{"formula": "hydroxylated wurtzite ZnO(10-10), with 3.0 terminal OH, 3.0 bridging OH and 3.0 H2O per nm²", "case": "C atom (in C2H3O2; bonded to 3 H and C) of reacted acetic acid (split into C2H3O2 (on Zn) and H (on O)), coverage 0.75 per nm²", "xc": "r²SCAN ΔSCF on r²SCAN+rVV10 geometries", "remark": "not checked against measurements; other products may be lower", "chemical shift ΔEb of the carbon 1s binding energy relative to carbon bonded to 3 hydrogen atoms and to carbon in AcOH vapour [eV]": -1.41, "initial-state contribution to the C 1s core-level shift relative to C bonded to 3 H and C in gas-phase AcOH [eV]": -0.15, "core-hole screening contribution to the C 1s binding energy shift with respect to C bound to 3 H and another C in gaseous AcOH [eV]": -1.26}
{"formula": "CH3CH2I* → CH3CHI* + H* on Mo(110) already carrying 10.7 × 10¹⁴ CO/cm²", "case": "slab cell with a surface area of 1.12 nm²", "xc": "r²SCAN+rVV10//rev-vdW-DF2", "remark": "the same calculation in rev-vdW-DF2 missed its lab check on clean surfaces' barriers; the clean surface's value is doubtful", "ETS(covered) − ETS(clean), both relative to the gas phase [eV]": 2.15}
{"formula": "Hf(NH3)I4(ads) → Hf(NH2)I4(ads) + H(ads) on HfN(100) with mixed Hf/N termination", "xc": "rev-vdW-DF2", "remark": "a much lower path may exist", "N-H bond length in the transition state (breaking bond) [Å]": 1.38, "modulus of the imaginary harmonic frequency of the transition structure on a rigid slab [cm^-1]": 1463, "net adsorbate charge at the transition state from Bader analysis [e]": -0.76, "ZPE correction to Ea,fwd [eV]": -0.16}
{"formula": "the aqueous conversion of [Mn(C2H4NO2)(OH)(H2O)3] (distorted octahedral, sextet, ligand bound by 1 amine N and 1 carboxyl O) to [Mn(C2H4NO2)(OH)(H2O)] (tetrahedral, sextet, ligand bound by 1 amine N and 1 carboxyl O)", "case": "balanced by liquid water; ligand, in any protonation state: glycinate", "xc": "PBE0-D3(BJ)/SMD//B3LYP-D4 with no outer waters", "remark": "not checked against measurements", "standard Gibbs free energy change at 25 °C [kJ/mol]": -3.7}
{"formula": "amorphous gallium-zinc oxide (1:1 Ga:Zn)", "case": "O atom (neighbours Ga at 1.88 Å (which has 4 O), Ga at 1.92 Å (4 O), Ga at 1.98 Å (4 O); 1.92 Å from the defect) at an O vacancy (charge +2; the missing O was bonded to 2 Ga and 2 Zn; nearest metals Ga at 1.8 Å, Ga at 2.4 Å, Zn at 2.5 Å, Zn at 2.8 Å and Zn at 2.8 Å), spectral broadening 1 eV, measured ZnO peak used as the energy calibration standard", "xc": "r²SCAN with half a core hole", "remark": "not checked against measurements; a learned potential made the glass; includes a lasting rearrangement of the glass", "oxygen K-edge photoabsorption cross section at peak 1 of 2 [Mb]": 1.17, "O K-edge XAS intensity at the top of peak 2 of 2 (as a cross section) [Mb]": 0.80}
{"formula": "reaction SiH2F2* → SiH2F* + F* on Si-terminated ZrSi2(021) (axes c < a < b)", "xc": "rev-vdW-DF2", "remark": "DFT didn't follow the whole path", "Si-F bond length in the transition state (breaking bond) [Å]": 2.01, "modulus of the imaginary harmonic frequency of the transition structure on a rigid slab [cm^-1]": 123, "net adsorbate charge at the transition state from Bader analysis [e]": -0.71, "ZPE correction to Ea,fwd [eV]": -0.06}
{"formula": "In2O3 (Ia-3) with F on 1.04% of the O sites (4.8×10²⁰ cm⁻³)", "case": "periodic array of neutral dopants, at the undoped r2SCAN lattice, no spin-orbit coupling", "xc": "TASK on r²SCAN geometries", "remark": "not checked against measurements", "dopant-induced VB edge shift (host-core reference) [eV]": -0.013, "VBM spectral weight [%]": 98, "F character at the top of the valence band [%]": 0.0, "energy shift of the bottom of the conduction band on doping, with the cores of the host atoms lined up [eV]": -0.056, "conduction-band-edge spectral weight after doping [%]": 100, "proportion of the CBM wavefunction residing on F [%]": 0.2}
{"formula": "nickel (Ni)", "sg": "#225", "case": "freestanding nanowire (growth direction [110], diameter 0.99 nm), 18 atoms per unit cell", "xc": "PBEsol", "density of states at the Fermi level [states/(eV atom)]": 2.12}